Computed values

Formula & Symmetry & System & Method & Minimum ΔE_swap for one atom pair (MLIP energies and geometries, no DFT relaxation) [eV] & MLIP energy of the most stable alternative ordering relative to the crystal (smallest cells, or any cell if clearly below the crystal, relaxed with the MLIP but not DFT) [meV per atom] \\
\hline
ZrNiSb & Pnma & pair: Ni Sb & a learned potential & 3.04 & 67 \\
BaBeGe2S6 & P1 & pair: Be Ge & a learned potential & 0.67 & 0.0 \\
Li2CoSnO4 & P2/c, no. 13 & pair: Co Li & a learned potential & 0.33 & 6 \\
LaMn2Ni3 & P6/mmm, no. 191 & pair: Mn Ni & a learned potential & 0.50 & -4 \\